First-principles data

MgCo₂B₂ (I4/mmm, tetragonal) by MACE-MPA-0 (machine-learned potential) (remark: without LO-TO splitting) -> top zone-centre optical mode 519 1/cm
Sc₆Se₅ (C2/m, monoclinic) by PET-MAD-S 1.6 (machine-learned potential) (remark: without LO-TO splitting) -> top zone-centre optical mode 264 1/cm